Computed values

Q: What does HSE06 on r2SCAN geometries give for an In atom (bonded to 5 O; 2.69 Å from the defect) at interstitial H (charge +1; as a hydroxyl; nearest metals In at 2.5 Å, In at 2.7 Å, In at 2.7 Å, Ga at 2.7 Å and Ga at 2.8 Å) in amorphous InGaZnO$_{4}$ (a-InGaZnO$_{4}$) (remark: such values missed their lab check, which had only other elements; a learned potential made the glass)?
A: The quadrupole coupling constant C_Q of ¹¹⁵In is 173 MHz.

Task: estimate the LAK on r2SCAN geometries result for an In atom (bonded to 5 O; 3.91 Å from the defect) at an O vacancy holding one H (charge +1; as H on metal; the missing O was bonded to 4 In; nearest metals In at 2.1 Å, In at 2.3 Å, In at 2.3 Å, In at 2.5 Å and Ga at 3.5 Å) in amorphous In-Ga-Zn-O (In:Ga:Zn = 3:1:2) (remark: such values missed their lab check, which had only other elements; a learned potential made the glass).
Answer: quadrupole coupling constant C_Q of ¹¹⁵In -176 MHz

Q: What does LAK on r2SCAN geometries give for an In atom (bonded to 5 O at 2.07 to 2.25 Å) in amorphous In-Ga-Zn-O (In:Ga:Zn = 4:2:3) (quenched, defect-free, sample ID 4) (remark: such values missed their lab check, which had only other elements; a learned potential made the glass; the sign means little, as η is near 1)?
A: The quadrupole coupling constant C_Q of ¹¹⁵In is -103 MHz.

Task: estimate the DFT-r2SCAN result for an In atom (bonded to 6 O; 3.81 Å from the defect) at an O vacancy holding one H (charge -1; as H on metal; the missing O was bonded to 2 In and 2 Zn; nearest metals Zn at 1.5 Å, In at 2.1 Å, In at 2.2 Å, Zn at 2.4 Å and In at 3.4 Å) in amorphous In-Ga-Zn-O (In:Ga:Zn = 2:1:1) (remark: such values missed their lab check, which had only other elements; a learned potential made the glass; it may ionize in a larger cell; metals trap two of the electrons, and in HSE06 such forms are almost never as stable as charge +1).
Answer: quadrupole coupling constant C_Q of ¹¹⁵In -94 MHz and EFG asymmetry parameter η 0.33

Q: What does r2SCAN with semicore states give for an In atom (bonded to 5 O at 2.03 to 2.28 Å) in amorphous In-Zn mixed oxide with a molar In-to-Zn ratio of 1:1 (quenched, defect-free, sample ID 1) (remark: such values missed their lab check, which had only other elements; a learned potential made the glass; the sign means little, as η is near 1)?
A: The quadrupole coupling constant C_Q of ¹¹⁵In is 274 MHz.

Q: What does DFT-r2SCAN give for an In atom (bonded to 4 O; to 5 O without the defect; 2.44 Å from the defect) at an O vacancy (charge +2; the missing O was bonded to 2 In, 1 Ga and 1 Zn; nearest metals Ga at 2.1 Å, Zn at 2.4 Å, In at 2.4 Å, In at 2.6 Å and Ga at 3.2 Å) in amorphous In-Ga-Zn oxide (In:Ga:Zn = 2:1:2) (remark: such values missed their lab check, which had only other elements; a learned potential made the glass)?
A: The quadrupole coupling constant C_Q of ¹¹⁵In is -270 MHz and the EFG asymmetry parameter η is 0.51.

Task: estimate the DFT-r2SCAN result for an In atom (bonded to 6 O; 3.17 Å from the defect) at interstitial H (charge -1; as a hydroxyl; nearest metals Zn at 2.6 Å, In at 2.6 Å, Zn at 3.0 Å, In at 3.0 Å and In at 3.2 Å) in amorphous In-Ga-Zn oxide (In:Ga:Zn = 5:1:3) (remark: such values missed their lab check, which had only other elements; a learned potential made the glass; it may ionize in a larger cell; metals trap two of the electrons, and in HSE06 such forms are almost never as stable as charge +1; includes a lasting rearrangement of the glass).
Answer: quadrupole coupling constant C_Q of ¹¹⁵In 180 MHz and EFG asymmetry parameter η 0.74

Q: What does r2SCAN with semicore states give for an In atom (bonded to 6 O at 2.14 to 2.28 Å) in amorphous In-Ga oxide (In:Ga = 3:1) (defect-free, quenched sample 3) (remark: such values missed their lab check, which had only other elements; a learned potential made the glass)?
A: The quadrupole coupling constant C_Q of ¹¹⁵In is 224 MHz.

Task: estimate the DFT-r2SCAN result for an In atom (bonded to 5 O; 3.02 Å from the defect) at interstitial H (charge +1; as a hydroxyl; nearest metals In at 2.7 Å, In at 2.7 Å, In at 2.8 Å, In at 2.8 Å and In at 2.9 Å) in amorphous In-Ga-Zn-O (In:Ga:Zn = 10:1:1) (remark: such values missed their lab check, which had only other elements; a learned potential made the glass).
Answer: quadrupole coupling constant C_Q of ¹¹⁵In -102 MHz and EFG asymmetry parameter η 0.70

Task: estimate the HSE06 on r2SCAN geometries result for an In atom (bonded to 6 O; 3.15 Å from the defect) at an O vacancy (charge +2; the missing O was bonded to 3 In; nearest metals In at 1.9 Å, In at 2.3 Å, In at 2.4 Å, In at 3.1 Å and Ga at 3.2 Å) in amorphous In-Ga mixed oxide with a molar In-to-Ga ratio of 1:1 (remark: such values missed their lab check, which had only other elements; a learned potential made the glass).
Answer: quadrupole coupling constant C_Q of ¹¹⁵In -213 MHz

Task: estimate the DFT-r2SCAN result for an In atom (bonded to 6 O; 3.53 Å from the defect) at an O vacancy holding two H (charge +2; as one H on metal and a hydroxyl; the missing O was bonded to 4 In; nearest metals In at 2.1 Å, In at 2.2 Å, In at 2.3 Å, In at 2.6 Å and In at 3.6 Å) in amorphous In-Ga mixed oxide with a molar In-to-Ga ratio of 2:1 (remark: such values missed their lab check, which had only other elements; a learned potential made the glass).
Answer: quadrupole coupling constant C_Q of ¹¹⁵In -129 MHz and EFG asymmetry parameter η 0.34

Q: What does DFT-r2SCAN give for an In atom (bonded to 5 O; to 6 O without the defect; 2.22 Å from the defect) at an O vacancy (charge +2; the missing O was bonded to 3 In and 1 Ga; nearest metals In at 2.2 Å, In at 2.4 Å, Ga at 2.6 Å, In at 2.8 Å and In at 3.8 Å) in amorphous In-Ga-Zn-O (In:Ga:Zn = 4:1:1) (remark: such values missed their lab check, which had only other elements; a learned potential made the glass; the sign means little, as η is near 1)?
A: The quadrupole coupling constant C_Q of ¹¹⁵In is 132 MHz and the EFG asymmetry parameter η is 0.96.

Q: What does DFT-r2SCAN give for an In atom (bonded to 6 O; 3.62 Å from the defect) at interstitial H (charge +1; as a hydroxyl; nearest metals In at 2.6 Å, In at 2.6 Å, In at 2.6 Å, In at 3.1 Å and In at 3.5 Å) in amorphous In$_{2}$O$_{3}$ (a-In$_{2}$O$_{3}$) (remark: such values missed their lab check, which had only other elements; a learned potential made the glass)?
A: The quadrupole coupling constant C_Q of ¹¹⁵In is -129 MHz and the EFG asymmetry parameter η is 0.87.

Task: estimate the LAK on r2SCAN geometries result for an In atom (bonded to 6 O; 2.86 Å from the defect) at interstitial H (charge +1; as a hydroxyl; nearest metals In at 2.6 Å, In at 2.8 Å, In at 2.9 Å, In at 3.0 Å and Ga at 3.1 Å) in amorphous In-Ga-Zn-O (In:Ga:Zn = 2:2:1) (remark: such values missed their lab check, which had only other elements; a learned potential made the glass).
Answer: quadrupole coupling constant C_Q of ¹¹⁵In -238 MHz

Q: What does LAK on r2SCAN geometries give for an In atom (bonded to 6 O; 3.54 Å from the defect) at interstitial H (charge +1; as a hydroxyl; nearest metals Ga at 2.5 Å, Ga at 2.5 Å, In at 2.6 Å, Ga at 2.9 Å and Ga at 3.3 Å) in amorphous In-Ga-Zn oxide (In:Ga:Zn = 1:2:1) (remark: such values missed their lab check, which had only other elements; a learned potential made the glass)?
A: The quadrupole coupling constant C_Q of ¹¹⁵In is 185 MHz.

Q: What does DFT-r2SCAN give for an In atom (bonded to 6 O; to 5 O without the defect; 3.51 Å from the defect) at interstitial H (charge -1; as H on metal; nearest metals In at 1.9 Å, In at 2.0 Å, In at 2.2 Å, Zn at 2.9 Å and In at 3.5 Å) in amorphous In-Ga-Zn-O (In:Ga:Zn = 5:1:6) (remark: such values missed their lab check, which had only other elements; a learned potential made the glass; usually not the lowest form at this charge; includes a lasting rearrangement of the glass; the sign means little, as η is near 1)?
A: The quadrupole coupling constant C_Q of ¹¹⁵In is 112 MHz and the EFG asymmetry parameter η is 0.92.

Task: estimate the DFT-r2SCAN result for an In atom (bonded to 6 O; 3.85 Å from the defect) at an O vacancy holding one H (charge +1; as H on metal; the missing O was bonded to 1 In, 1 Ga and 2 Zn; nearest metals Ga at 1.9 Å, Zn at 2.0 Å, Zn at 2.4 Å, In at 2.8 Å and Zn at 3.6 Å) in amorphous In-Ga-Zn-O (In:Ga:Zn = 1:3:6) (remark: such values missed their lab check, which had only other elements; a learned potential made the glass; the sign means little, as η is near 1).
Answer: quadrupole coupling constant C_Q of ¹¹⁵In -175 MHz and EFG asymmetry parameter η 0.98

Task: estimate the LAK on r2SCAN geometries result for an In atom (bonded to 6 O; 3.26 Å from the defect) at interstitial H (charge +1; as a hydroxyl; nearest metals Ga at 2.3 Å, Ga at 2.4 Å, Ga at 2.5 Å, In at 3.1 Å and In at 3.2 Å) in amorphous In-Ga mixed oxide with a molar In-to-Ga ratio of 1:5 (remark: such values missed their lab check, which had only other elements; a learned potential made the glass).
Answer: quadrupole coupling constant C_Q of ¹¹⁵In 75 MHz

Task: estimate the HSE06 on r2SCAN geometries result for an In atom (bonded to 5 O; 3.53 Å from the defect) at an O vacancy holding two H (charge +2; as one H on metal and a hydroxyl; the missing O was bonded to 3 In; nearest metals In at 2.1 Å, In at 2.1 Å, In at 2.3 Å, In at 3.4 Å and In at 3.6 Å) in amorphous In-Zn mixed oxide with a molar In-to-Zn ratio of 5:1 (remark: such values missed their lab check, which had only other elements; a learned potential made the glass; includes a lasting rearrangement of the glass).
Answer: quadrupole coupling constant C_Q of ¹¹⁵In 91 MHz